Computed values

monoclinic hafnium oxide, boron replacing hafnium, charge +1, spin 1, about C1 symmetry, nucleus: Hf with 7 O at 2.02 to 2.34 Å, 4.03 Å from the atom with the most spin / HSE06 hybrid DFT (remark: a lower, rearranged state exists; the isotropic part lacks core polarization) / isotropic hyperfine coupling constant of ¹⁷⁷Hf -17.0 MHz / axial hyperfine constant b of hafnium-177 with A∥ = a + 2b 0.50 MHz